Crystal & Symmetry & Theory & Result \\
\hline
AlCrS4Zn & Imma, #74 & r²SCAN & hole mass along the b-axis 0.63 m_e; hole eff. mass (c direction) 1.3 m_e; hole eff. mass (a direction) 2.2 m_e \\
In6IrSe2S & P1 & r²SCAN+rVV10 & elastic shear modulus 15.4 GPa; modulus of elasticity in tension 41.1 GPa; Poisson's ratio ν 0.33; crystal density 6.61 g/cm³; B 37.8 GPa; universal elastic anisotropy (A_U) 1.0 \\
CdIn2NaO12P3 & C2/c, #15 & r²SCAN & conduction-band effective mass 0.45 m_e \\
Al2O7Rb2Sb2 & P-3m1, #164 & r²SCAN & bulk modulus B 51 GPa \\